First-principles data

Calculations on the (010) surface of MoCoNi2Si5 (space group Imm2) (7.6 Å film) with LDA yield an electronic DOS in a window of about ±0.2 eV centered on the Fermi energy of 0.505 states/eV per atom.
Calculations on the (11-20) face of rhombohedral AuBi2Te (space group R-3m) (4.2 Å thin film) with PBEsol yield an electronic DOS in a window of about ±0.2 eV centered on the Fermi energy of 0.369 states/eV per atom.
With rVV10, we obtain for monoclinic TiSiNbGe3 (space group C2) an electronic DOS in a window of about ±0.2 eV centered on the Fermi energy of 0.333 states/eV per atom.
With vdW-DF-cx, we obtain for orthorhombic Ru4Ni (space group Immm) an electronic DOS in a window of about ±0.2 eV centered on the Fermi energy of 0.980 states/eV per atom.
With r2SCAN, we obtain for the (0001) face of rhombohedral Ta2Co3Au2 (space group R-3m) (6.6 Å thin film) an electronic DOS in a window of about ±0.2 eV centered on the Fermi energy of 0.524 states/eV per atom, a spin polarization ratio near the Fermi energy of -26.34 % and a maximum local spin moment of 1.840 μ_B.
Calculations on the (11-20) face of rhombohedral ZrTi2VN4 (space group R-3m) (6.0 Å thin film) with PBEsol yield an electronic DOS in a window of about ±0.2 eV centered on the Fermi energy of 0.563 states/eV per atom.
Calculations on the (110) surface of HfCoNiGa (space group F-43m) (4.2 Å film) with r²SCAN+rVV10 (remark: doubtful) yield an electronic DOS in a window of about ±0.2 eV centered on the Fermi energy of 0.567 states/eV per atom.
With r²SCAN+SOC, we obtain for tetragonal HfAg (space group P4/nmm) an electronic DOS in a window of about ±0.2 eV centered on the Fermi energy of 0.522 states/eV per atom and a Fermi velocity averaged over the Fermi surface of 4.723 10⁵ m/s.